Crystal, Theory, Remark, Result
largely disordered Ti3Cd on amorphous ZrO2 with 7 O/nm² between them, r2SCAN meta-GGA, a learned potential made the glass, work function of the parted electrode 3.894 eV
"crystalline Re3Cu/HfO2, with 7 interfacial O atoms per nm²", r2SCAN meta-GGA, a learned potential made the glass, work function of the parted electrode 6.002 eV; unrelaxed work of separation 1.840 J/m²
NbNi/ZrO2, r2SCAN meta-GGA, a learned potential made the glass, work function of the parted electrode 3.970 eV; unrelaxed work of separation 3.010 J/m²
largely disordered Ta3Ba on amorphous ZrO2 with 7 O/nm² between them, r2SCAN meta-GGA, a learned potential made the glass, work function of the parted electrode 2.717 eV
"crystalline Ta3Nb/ZrO2, with 7 interfacial O atoms per nm²", r2SCAN meta-GGA, a learned potential made the glass, work function of the parted electrode 4.860 eV; unrelaxed work of separation 2.298 J/m²
"crystalline W3TiN4/HfO2, with 4.5 interfacial O atoms per nm²", r2SCAN meta-GGA, a learned potential made the glass, work function of the parted electrode 5.916 eV